| compound | symmetry | case | functional | result |
|---|---|---|---|---|
| Fe-Co compound Fe7Co | Im-3m | -3% [110] uniaxial strain | PBEsol | density of states within about 0.2 eV of the Fermi level 0.786 states/eV per atom; spin polarisation near the Fermi level 27.37 %; largest spin moment on one atom 2.452 μB |
| YSc4In3N8 (yttrium scandium indium nitride) | Pm | (001) plane strained biaxially by +1% | PBEsol | volume 12.3 Å³/atom |